{"compound": "Zn2Be2NaP3", "space_group": "C2/m, no. 12", "system": "R-3m chemical order, 67% hetero-pairs", "method": "PET-OMat-S+D3(BJ) (machine-learned potential)", "volume [Å³/atom]": 16}
{"compound": "Mg2SnF6", "space_group": "P-62m, no. 189", "system": "under uniaxial strain of +0.5% in the [0001] direction", "method": "PBE0@PBE", "calculated band gap [eV]": 5.9}
{"compound": "In3Se2S2", "space_group": "C2/m, no. 12", "method": "r2SCAN", "density [g/cm³]": 5.344, "mean distance to the nearest neighbour [Å]": 2.662, "lattice constant a [Å]": 14.71, "lattice constant b [Å]": 3.918, "lattice constant c [Å]": 6.748, "β of the conventional cell [°]": 115.2}
{"compound": "AuCoBa4", "space_group": "C2/m, no. 12", "method": "HSE06", "calculated band gap [eV]": 0.0}
{"compound": "CaC4O4", "space_group": "I41/amd, no. 141", "method": "RS-DDH", "calculated band gap [eV]": 7.0}
{"compound": "NbZr3CN3", "space_group": "P4/mmm, no. 123", "method": "LDA", "remark": "doubtful: it includes the strain energy of another functional's geometry", "formation energy [eV/atom]": -1.7}
{"compound": "MgTeMoO6", "space_group": "P21212, no. 18", "system": "under biaxial strain of +2% in the (001) plane", "method": "r2SCAN+rVV10", "calculated band gap [eV]": 3.3}
{"compound": "In4PAsBiSb", "space_group": "Pm, no. 6", "method": "PET-MAD-S 1.6 (machine-learned potential)", "shear modulus (Hill average) [GPa]": 21.06, "Young's modulus (Hill average) [GPa]": 54.95, "Poisson's ratio (Hill average)": 0.305, "longitudinal speed of sound in a polycrystal [km/s]": 3.567, "transverse speed of sound in a polycrystal [km/s]": 1.891, "elastic Debye temperature [K]": 199.1}
{"compound": "Ga4Fe2Sc", "space_group": "I4/mmm, no. 139", "method": "PBEsol", "lattice constant a [Å]": 6.300, "lattice constant c [Å]": 4.971, "density [g/cm³]": 7.332, "mean distance to the nearest neighbour [Å]": 2.533, "shortest distance from Fe to its first shell of neighbours [Å]": 2.486, "longest distance from Fe to its first shell of neighbours [Å]": 2.589}
{"compound": "C12H16CdN2O8", "space_group": "C2/m, no. 12", "method": "r2SCAN+D3(BJ)", "mean electron effective mass [m_e]": 2.25}
{"compound": "Ni2CoLa6Ba3", "space_group": "P-31m, no. 162", "method": "PBEsol", "bulk modulus [GPa]": 21}
{"compound": "AlHgAg2Sc4", "space_group": "R-3m, no. 166", "method": "MS-PBEl", "density of states within about 0.2 eV of the Fermi level [states/eV per atom]": 0.685}